Simulation summary

PBE run on Mg6S3Se2Te in P3m1 finished: hole mass (harmonic mean over directions) = 0.488 m_e
PBE run on yttrium thallium zinc phosphide Y3TlZnP4 in P-43m, cubic finished: hole mass (harmonic mean over directions) = 0.835 m_e, shear modulus (Hill average) = 9.41 GPa, Young's modulus (Hill average) = 26.17 GPa, elastic constant C11 = 59.88 GPa, elastic constant C12 = 29.78 GPa
vdW-DF-cx run on tetragonal BaTiO3, +1% uniaxial strain along [001], other dimensions held (remark: doubtful) finished: hole mass (harmonic mean over directions) = 1.166 m_e
r2SCAN+D3(BJ) run on barium oxide BaO in P4/nmm, tetragonal (remark: doubtful) finished: hole mass (harmonic mean over directions) = 1.596 m_e